Task: estimate the r²SCAN+rVV10 result for the reaction Zr-O-H* + Hf(NMe2)4 → Zr-O-Hf(NMe2)3* + HNMe2 (next cycle's ligand exchange; following O-H* + ZrCl4 → O-ZrCl3* + HCl and then O-ZrCl3* + H2O → O-ZrCl2(OH)* + HCl and then O-ZrCl2(OH)* + H2O → O-ZrCl(OH)2* + HCl and then O-ZrCl(OH)2* + H2O → O-Zr(OH)3* + HCl; the grafted Zr is bonded to one O and one OH of the surface) on hydroxylated α-cristobalite SiO2(101) with 4.9 single silanols per nm² (slab model with a 1.63 nm² lateral cell) (remark: not checked against measurements).
Answer: energy of adsorption before reaction, with negative values for bound states -2.11 eV, overall reaction energy, from separated reactants to separated products -1.51 eV, reaction energy at the most stable site found, from separated reactants to separated products -1.74 eV, energy of reaction from isolated reactants to adsorbed products, before any product desorbs -2.98 eV and desorption energy E_des (gaseous product) 1.47 eV

Task: estimate the rev-vdW-DF2//r²SCAN+rVV10 result for the reaction SiH2Cl2(g) → SiH2Cl* + Cl* (dissociative adsorption; the two halves go to facing atoms of two dimer rows) at whichever two nearby dimer atoms give the lowest path (bare Ge and bare Ge) on clean Ge(001)-(2×1) (slab model with a 2.56 nm² lateral cell) (remark: not checked against measurements).
Answer: energy of adsorption before reaction, with negative values for bound states -0.44 eV and energy of the product relative to the separated reactants -0.95 eV

Q: What does r²SCAN+rVV10 give for the etch step (*Si)Ge(OH)3 + H2O(g) → *SiH + Ge(OH)4(g) (H2O breaking the last Ge-Si back bond; once the site has reacted with 2 H2O) on Si0.5Ge0.5(100)-(2×1), with one H on each dimer atom (at the Ge that starts bonded to O at 1.78, O at 1.79, O at 1.80 and Si at 2.39 Å, whose 2.39 Å bond breaks, 1.22 nm² cell) (remark: not checked against measurements; one random arrangement of the alloy)?
A: The energy change on adsorption of the intact reactant (negative if bound) is -0.49 eV.

Task: estimate the r²SCAN+rVV10 result for the reaction SiHCl3(g) → SiCl3* + H* (dissociative adsorption; SiCl3 goes to the Si atom and H to the C atom) at two bonded surface atoms (bare Si and bare C) on otherwise H-covered 4H-SiC(11-20) (1.07 nm² cell) (remark: not checked against measurements).
Answer: energy of adsorption before reaction, with negative values for bound states -0.51 eV and energy of the product relative to the separated reactants -2.94 eV

Task: estimate the HSE06-D3(BJ)//r²SCAN+rVV10 with a ωB97M-V cluster correction result for the etch step (*Si)3Si(NH2) + HF(g) → (*Si)2SiF(NH2) + *SiH (HF breaking the Si-Si back bond) on Si(111), with one H on each top Si atom (1.15 nm² cell) (remark: not checked against measurements).
Answer: energy change on adsorption of the intact reactant (negative if bound) -0.47 eV and E(product) − E(separated reactants) -0.44 eV

Q: What does RPBE//r²SCAN+rVV10 give for the reaction O-H* + Si(nPr)(OMe)3 → O-Si(nPr)(OMe)2* + MeOH (first ligand exchange) on m-HfO2(-111) surface with mixed hydroxylation, 2.3 bridging and 2.3 terminal OH per nm² (slab model with a 1.31 nm² lateral cell) (remark: not checked against measurements)?
A: The energy of adsorption before reaction, with negative values for bound states is 0.53 eV, the overall reaction energy, from separated reactants to separated products is 0.30 eV, the reaction energy at the most stable site found, from separated reactants to separated products is -0.25 eV, the energy of reaction from isolated reactants to adsorbed products, before any product desorbs is -0.02 eV and the desorption energy E_des (gaseous product) is 0.33 eV.

Q: What does rev-vdW-DF2//r²SCAN+rVV10 give for the reaction MoO2Cl2 → MoO2Cl* + Cl* (dissociative adsorption) on Ru(0001), with a quarter layer of O in hcp hollows (2×2) (1.01 nm² cell) (remark: not checked against measurements; the path was followed in a higher electronic state)?
A: The energy of adsorption before reaction, with negative values for bound states is -1.98 eV.

Task: estimate the HSE06-D3(BJ)//r²SCAN+rVV10 result for the reaction NH2* + aniline → NHPh* + NH3 (surface group's replacement) on GaN(10-10) with Ga-NH2 and N-H surface groups, one on each top Ga and N atom (slab model with a 0.99 nm² lateral cell) (remark: not checked against measurements).
Answer: energy of adsorption before reaction, with negative values for bound states -0.79 eV, overall reaction energy, from separated reactants to separated products -0.28 eV, reaction energy at the most stable site found, from separated reactants to separated products -0.38 eV, energy of reaction from isolated reactants to adsorbed products, before any product desorbs -0.77 eV and desorption energy E_des (gaseous product) 0.48 eV

Task: estimate the RPBE//r²SCAN+rVV10 result for the etch step *NH + HCl(g) → Cl (on 1 Al) + *NH-H (HCl splitting its H-Cl bond; once the site has reacted with 1 HCl) on bare (10-10) surface of AlN (simulation box with 0.93 nm² in-plane area) (remark: not checked against measurements).
Answer: energy change on adsorption of the intact reactant (negative if bound) -0.17 eV and E(product) − E(separated reactants) -1.71 eV

Task: estimate the RPBE//r²SCAN+rVV10 result for the etch step (*N)3Si(NH2) + HF(g) → (*N)2SiF(NH2) + *NH (HF breaking the Si-N back bond) on NH2/NH-terminated a-Si3N4 (4.3 NH2 nm⁻², 4.3 NH nm⁻²) (reacting Si initially has N nearest neighbors at 1.73, 1.73, 1.79 and 1.79 Å and loses its bond to the one at 1.79 Å, 1.16 nm² cell) (remark: not checked against measurements; one patch of a glass that a learned potential made; one site of one small amorphous model; the surface is metastable, as it has a lower form).
Answer: energy change on adsorption of the intact reactant (negative if bound) -0.48 eV and reaction energy from separated reactants to product at the most favorable site found -1.66 eV

Q: What does RPBE//r²SCAN+rVV10 give for the etch step *AlF3 + HF(g) → *AlF3-F + H (on 1 O) (HF splitting its H-F bond) on fluorinated α-Al2O3(1-102), with 8.2 terminal F and 8.2 bridging F per nm² (simulation box with 1.22 nm² in-plane area) (remark: not checked against measurements; the surface is metastable, as it has a lower form)?
A: The energy change on adsorption of the intact reactant (negative if bound) is -0.92 eV.

Q: What does HSE06-D3(BJ)//r²SCAN+rVV10 give for the ligand transfer F* + Ga(NMe2)3 → NMe2* + GaF(NMe2)2, which hands NMe2 to a top Zr atom (originally bonded to 5 F and 3 O) on fluorinated monoclinic ZrO2(-111), with 18.0 F per nm² (1.33 nm² cell) (remark: not checked against measurements; the starting site has a lower form; the surface is metastable, as it has a lower form)?
A: The energy of adsorption before the reaction step (negative if bound) is -1.20 eV, the net reaction energy including product desorption, relative to the separated reactants is 0.21 eV, the energy of reaction from the isolated reactants to the adsorbed products, without desorption is -1.40 eV, the desorption energy of the product molecule is 1.61 eV and the ΔE_rxn (separated reactants → separated products, lowest-energy surface configuration found) is 0.12 eV.